bare α-Al2O3(0001), I atom (bonded to Ti, and to Al of the surface; I-Ti 2.88 Å, I-surface Al 2.61 Å) of intact adsorbed TiI4, coverage 0.73 per nm²
functional: HSE06 ΔSCF on r2SCAN+rVV10 geometries
remark: its lab check passed, but had no case like this; partly dissociated, with a bond stretched by over 18%; at best metastable, as a reacted form is lower
EB(I 3d5/2) (adsorbate-free surface E_vac = 0, calibrated to one experimental line): 625.19 eV